## SnAu2SbBi2 (space group Cm, No. 8)
BEEF-vdW results
ΔEf: 0.00 eV per atom

## TaIrCu4 (space group F-43m, No. 216)
PBEsol results
electronic density of states near the Fermi level (within about 0.2 eV): 0.249 states/eV per atom
polycrystalline shear modulus in the Voigt-Reuss-Hill approximation: 101.1 GPa
E_VRH: 265.6 GPa
C11: 389.6 GPa
C12: 161.8 GPa
C44: 93.30 GPa

## Sc4SiSe3 (space group Cmmm, No. 65)
MVS results
electronic density of states near the Fermi level (within about 0.2 eV): 0.419 states/eV per atom

## sodium chloride (NaCl)
SevenNet-0 (machine-learned potential) results
aggregate compressional wave velocity VP: 4.570 km/s
polycrystalline transverse sound velocity: 2.563 km/s
θD from the mean sound velocity: 298.6 K
observed: longitudinal speed of sound = 4.53 km/s (298 K), transverse speed of sound = 2.58 km/s (halite), Debye temperature = 281 K (representative value)

## TiMo5Ir2 (space group P-4m2, No. 115), +4.5% strain applied along the [100] axis
HSE06 results
calculated electronic band gap: 0.00 eV

## Mn3AlTe6 (space group Pm, No. 6), at p = 1.5 GPa
v2-sregTM results
electronic density of states near the Fermi level (within about 0.2 eV): 0.398 states/eV per atom
spin polarisation near the Fermi level: 33.86 %
maximum local spin moment: 3.528 Bohr magnetons

## Rb2KAg3Bi2 (space group R-3m, No. 166)
PBEsol results
mh* (harmonic average over directions): 0.723 m_0

## HfZrSnSe6 (space group P3m1), at 1.5 GPa
PBEsol results
relative volume variation: -2.688 %

## SrAlBi2 (space group P4/mmm, No. 123)
HSE06 results
electronic density of states near the Fermi level (within about 0.2 eV): 0.326 states/eV per atom
average Fermi velocity: 9.470 10⁵ m/s

## ordered Hf0.75Ti0.25Se2, 2D sheet
HSE06 results
CBM depth below vacuum: 5.08 eV

## Rh5GaAs (space group P4/mmm, No. 123), keeping the Pt5GaAs lattice
HSE06 results
electronic density of states near the Fermi level (within about 0.2 eV): 0.576 states/eV per atom

## Mg2Cu (space group Fm-3m, No. 225), keeping the Mg2Ni lattice
PBEsol results
incompressibility: 64 GPa